First-principles data

Task: estimate the PBEsol result for the strontium magnesium oxide SrMgO₂ (P3₁21).
Answer: B0 92 GPa

Task: estimate the TM result for Ni₅GeGa (P4/mmm).
Answer: volume 11.9 Å³ per atom